Calculated properties

* Al(110)/NbBO4(100) interface: r2SCAN+rVV10 with HSE06 band edges (remark: this method failed a lab check: a barrier's change between two metals on one substrate) electron barrier 0.437 eV, hole barrier 3.87 eV
* Pm-3m YB6(111) on F-43m AlAs(110): r2SCAN+rVV10 shortest distance across 2.07 Å, interface dipole -0.266 eV
* Ti3SiC2(0001)/InP(110) interface, coincidence cell 3: r2SCAN+rVV10 with HSE06 band edges (remark: this method failed a lab check: a barrier's change between two metals on one substrate) electron barrier 0.146 eV, hole barrier 1.24 eV
* NbGa3(001)/CaF2(110): r2SCAN+rVV10 (remark: this method failed a lab check: work of separation) work of separation 0.500 J/m²